Simulation summary

## MgRh6P4 [P-6m2], r2SCAN structure
HSE06 hybrid DFT results
mean Fermi velocity: 4.02 ×10⁵ m/s

## β-Ga2O3, arsenic incorporated on the oxygen sublattice (AsO), O site (3 × Ga, 1.84–1.94 Å), q = +1
r2SCAN meta-GGA results
remark: such values missed their lab check
initial-state O 1s binding-energy shift from the perfect crystal (one atom 3.9 Å from the defect's centre): 0.61 eV